compound & case & functional & remark & ΔG‡ at 25 °C (maximum rise in G from the reactants or any prior minimum) [kJ mol⁻¹] & lg(k/s⁻¹) per bond from Eyring theory at 25 °C and c(etchant) = 1 mol/L \\
\hline
aqueous cleavage of the Si-O bond of SiF3-OSO2OH (a cluster model of SiO2 in sulfuric acid) by water (helped by H3PO4) & 3 added explicit waters, c(etchant) = 1 mol/L, along the associative path & LC-ωPBE-D3(BJ)/SMD//B3LYP-D4 & this method missed its lab check; a lower path may exist & 31.4 & 7.3 \\